First-principles data

We ran r2SCAN+rVV10 on Ba2MnInTe5 (Cmc21) and found that its sizes of spin moments (with spin-orbit coupling, Mn) is 4.23 μB and its net spin moment (with spin-orbit coupling) is 4.09 μB per formula unit.
We ran r2SCAN+U on CsTiW2O8 (C2/m) and found that its sizes of spin moments (with spin-orbit coupling, Ti) is 0.67 μB.
When NaTl3Pa2S6 (C2/m) is calculated with r2SCAN+rVV10, the sizes of spin moments (with spin-orbit coupling, Pa) is 0.63 μB.
We ran r2SCAN+rVV10 on Rb3Tl3PuBr8 (R-3m) and found that its sizes of spin moments (with spin-orbit coupling, Pu) is 5.27 μB and its net spin moment (with spin-orbit coupling) is 5.71 μB per formula unit.
We ran r2SCAN+rVV10 on CrSnSe2 (P21/m) and found that its sizes of spin moments (with spin-orbit coupling, Cr) is 2.75 μB.
We ran r2SCAN meta-GGA on MnPt5Au2 (I4/mmm) and found that its sizes of spin moments (with spin-orbit coupling, Mn) is 4.06 μB and its net spin moment (with spin-orbit coupling) is 5.21 μB per formula unit.
We ran r2SCAN meta-GGA on Ba2CrPaS6 (P21/c) and found that its sizes of spin moments (with spin-orbit coupling, Cr) is 2.68 μB.
We ran r2SCAN meta-GGA on Ba3AmRu2O9 (P63/mmc) and found that its sizes of spin moments (with spin-orbit coupling, Am) is 4.65 μB, its sizes of spin moments (with spin-orbit coupling, Ru) is 1.21 μB and its net spin moment (with spin-orbit coupling) is 0.84 μB per formula unit.